Calculated properties

[DFT-r2SCAN] Be2PbSnP4 (I-4, no. 82): total magnetic moment per atom = 0.00 μ_B/atom
[DFT-HSE06] Cu2CdSiS4 (Pmn21, no. 31): total magnetic moment per atom = 0.00 μ_B/atom
[HSE06+D3] Ag2ZnSiTe4 (I-4): total magnetic moment per atom = 0.00 μ_B/atom
[DFT-r2SCAN] SrGa2Br6 (P42/m, no. 84): total magnetic moment per atom = 0.00 μ_B/atom